B4P2AsSb (P3m1) by optPBE-vdW → volume per atom 14.1 Å³ per atom
Ga2TeSe (P63mc, no. 186), ε_biax = +1.6% in the (0001) plane by r2SCAN+D3(BJ) → E_strained − E_unstrained 4.277 meV per atom, average in-plane normal stress (+ tensile, − compressive) 1.592 GPa
HfNiGa (P-62m, no. 189), +3% [0001] uniaxial strain by DFT-PBEsol (remark: doubtful: the k-mesh, or the interpolation on it, may be too coarse) → E_strained − E_unstrained 4.308 meV per atom, stress along the uniaxial loading direction (positive for tension) 1.895 GPa
Mg2Zn4Se5S (P1) by vdW-DF (remark: doubtful: it includes the strain energy of another functional's geometry) → E_form -0.97 eV atom⁻¹
V2WRe2 (R-3m, no. 166) by PET-OMat-S (machine-learned potential) → c44 135.2 GPa, ν (Hill average) 0.300, polycrystalline longitudinal elastic wave velocity vl 5.455 km s⁻¹, polycrystalline shear wave velocity 2.915 km s⁻¹, Debye temperature derived from elastic moduli 397.4 K
CdNbF6 (Fm-3m, no. 225) by DFT (LDA) → volume per atom 17.4 Å³ per atom
Cr2AuN (Pmmn, no. 59) by OFR2 (remark: not the ground state; doubtful) → average DOS within approximately ±0.2 eV of the Fermi level 0.858 states/eV per atom
Mg3Hg4Se7 (R3m, no. 160), R3m ordered phase, 14% dissimilar pairs by DFT-r2SCAN → volume per atom 28.2 Å³ per atom
W2Ta2C3 (C2/m, no. 12) by DFT-HSE06 → average DOS within approximately ±0.2 eV of the Fermi level 0.245 states/eV per atom, Hill shear modulus 178.4 GPa, E_Hill 453.4 GPa, ν (Hill average) 0.271, polycrystalline longitudinal elastic wave velocity vl 6.028 km s⁻¹, polycrystalline shear wave velocity 3.381 km s⁻¹
CaLa5S8 (I-4, no. 82) by DFT-r2SCAN → E_form -2.50 eV atom⁻¹
CrPt (Pmma, no. 51), ε_biax = -3% in the (001) plane by PBEsol+SOC → average DOS within approximately ±0.4 eV of the Fermi level 0.968 states/eV per atom, largest on-site spin moment 1.873 Bohr magnetons, maximum absolute local orbital moment 0.059 Bohr magnetons; vs measured: unstrained CrPt (CuAu (L1_0) type, P4/mmm): ordered moment = 2.24 μB (for Cr, 298 K, neutron diffraction)
HfCr2AlC2 (P63/mmc) by PET-OMat-S (machine-learned potential) → lowest zone-centre optic mode frequency (negative when imaginary) 53.30 cm⁻¹